Computed values

monoclinic ZrO2 (P21/c), Sc on Zr's site next to interstitial H, charge -1, spin 1/2, about C1 symmetry, nucleus: Zr with 7 O at 2.13 to 2.26 Å, with the most spin by DD-PBE0 on HSE06 geometries (remark: hardly checked against measurements for such a metal; this charge is never the stable one; much of the isotropic part may be the PAW potential's error; the isotropic part is numerically unsure by about 3 MHz; the orbital term is left out, and may be large; the isotropic part lacks core polarization) -> isotropic ⁹¹Zr hyperfine coupling a 73.2 MHz